Simulation summary

Task: estimate the DFT-PBE result for the (10-10) surface plane of anti-NiAs-type niobium nitride (film thickness 5.2 Å).
Answer: workfunction 3.6 eV
When NbN (phase not stated) is measured, the work function is 3.92 eV.

Task: estimate the DFT (LDA) result for the (0 0 1) surface plane of CoNi2Si6 [Immm, No. 71] (film thickness 5.7 Å).
Answer: workfunction 5.1 eV

Q: What does DFT-PBEsol give for a sheet of TaNbMo2S8?
A: The workfunction is 6.0 eV.

Q: What does DFT-PBEsol give for the (0 0 1) surface plane of NaCl-type erbium phosphide (film thickness 5.6 Å) (remark: not the ground state)?
A: The workfunction is 4.5 eV.

Task: estimate the DFT-PBEsol result for the (0 0 1) surface plane of Ru2Pt [Immm, No. 71] (film thickness 12.2 Å).
Answer: workfunction 4.4 eV

Q: What does DFT-r2SCAN give for the (110) surface of NbAs2 [I4/mmm] (12.0 Å film)?
A: The workfunction is 4.3 eV.

Q: What does DFT-PBEsol give for the (1 0 0) surface plane of Ba3LaAs2 [Immm, No. 71] (film thickness 7.0 Å)?
A: The workfunction is 2.4 eV.

Task: estimate the DFT-r2SCAN result for the Cd_Bi defect (site 2 of 2) in a sheet of GeBi2Te4 (1-in-8 replacement) (remark: doubtful).
Answer: workfunction 5.1 eV

Task: estimate the DFT-PBE result for the (1 0 0) surface plane of D022 NbGa3 (film thickness 5.7 Å).
Answer: workfunction 4.4 eV

Task: estimate the DFT-PBEsol result for the (0 1 0) surface plane of MoFeP [Pnma, No. 62] (film thickness 5.5 Å) (remark: doubtful).
Answer: workfunction 4.7 eV

Task: estimate the DFT-PBE result for the (1 1 1) surface plane of L12 Ni3Pt (film thickness 4.2 Å).
Answer: workfunction 5.2 eV

Task: estimate the PW91 result for the (100) surface of orthorhombic PtSi [Pnma] (11.1 Å film).
Answer: workfunction 5.0 eV
In the lab, PtSi (Pnma) shows a work function of 5.4 eV (300 K).